{"compound": "lanthanum iridium germanide (LaIr2Ge2)", "space_group": "P4/nmm", "system": "neutral Ge vacancy (V(Ge)) (5-fold site), 30-atom cell", "method": "LDA", "density of states within about 0.4 eV of the Fermi energy [states/eV per atom]": 0.558}
{"compound": "Mg2NiSi", "space_group": "P63/mmc", "system": "(10-10) surface, 10.6 Å film", "method": "r2SCAN", "density of states within about 0.4 eV of the Fermi energy [states/eV per atom]": 0.333}
{"compound": "intermetallic Ti4AuZn", "space_group": "P4/mmm", "system": "Zr substitutional on Ti (Zr(Ti)) (next to 8 Ti and 4 Zn), 1 in 16", "method": "r2SCAN", "density of states within about 0.4 eV of the Fermi energy [states/eV per atom]": 0.681}
{"compound": "Mg3YRhNi7", "space_group": "Cm", "method": "HSE06", "density of states within about 0.4 eV of the Fermi energy [states/eV per atom]": 0.637}
{"compound": "intermetallic TiNi9Zn2", "space_group": "P4/mmm", "system": "neutral Ni vacancy (V(Ni)) (site 2 of 4), 48-atom cell", "method": "PBEsol", "density of states within about 0.4 eV of the Fermi energy [states/eV per atom]": 1.103, "spin polarisation in the vicinity of the Fermi level [%]": -26.95, "cell spin magnetic moment [Bohr magnetons]": 8.47, "largest atomic spin magnetic moment [Bohr magnetons]": 0.498}
{"compound": "intermetallic WAl3", "space_group": "Fmmm", "method": "r2SCAN+SOC", "density of states within about 0.4 eV of the Fermi energy [states/eV per atom]": 0.618}
{"compound": "intermetallic VNi7", "space_group": "Amm2", "method": "N12", "density of states within about 0.4 eV of the Fermi energy [states/eV per atom]": 1.578}
{"compound": "intermetallic Mn4RhCo3", "space_group": "I4/mmm", "system": "neutral Co antisite on the Rh site (Co(Rh)), 32-atom cell", "method": "LDA", "density of states within about 0.4 eV of the Fermi energy [states/eV per atom]": 0.956, "spin polarisation in the vicinity of the Fermi level [%]": 58.63, "cell spin magnetic moment [Bohr magnetons]": 63.04, "largest atomic spin magnetic moment [Bohr magnetons]": 2.759}
{"compound": "intermetallic V15Ru", "space_group": "Pm-3m", "system": "neutral vanadium vacancy (Vac(V)) (site 4 of 4), 32-atom cell", "method": "LDA", "density of states within about 0.4 eV of the Fermi energy [states/eV per atom]": 1.389}
{"compound": "barium iridium germanide (Ba3Ir4Ge16)", "space_group": "Fmmm", "system": "neutral Ge vacancy (V(Ge)) (site 1 of 4), 46-atom cell", "method": "r2SCAN", "density of states within about 0.4 eV of the Fermi energy [states/eV per atom]": 0.388}
{"compound": "intermetallic Ta5W4Pd", "space_group": "P4/mmm", "system": "neutral Ta antisite on the W site (Ta(W)) (8-fold site), 40-atom cell", "method": "r2SCAN", "density of states within about 0.4 eV of the Fermi energy [states/eV per atom]": 0.740}
{"compound": "intermetallic MgLaAg", "space_group": "P31m", "system": "Pt substitutional on Ag (Pt(Ag)) (next to 3 La and 6 Mg), 1 in 9", "method": "AM05", "density of states within about 0.4 eV of the Fermi energy [states/eV per atom]": 0.979}